half-Heusler AsIrTi (F-43m, cubic), (110) facet, film thickness 10.4 Å
functional: DFT-r2SCAN
average nearest-neighbor distance: 2.487 angstrom
extent of the slab's atomic coordinates along the surface normal: 8.586 angstrom
minimum nearest-neighbour distance: 2.401 angstrom